We ran PBEsol on the (001) surface of HfGeO4 (P2/c) (7.4 Å film) and found that its VBM depth below vacuum is 5.77 eV.
We ran LDA on the (11-20) facet of magnesium metagermanate ilmenite (film thickness 5.0 Å) and found that its VBM depth below vacuum is 7.08 eV.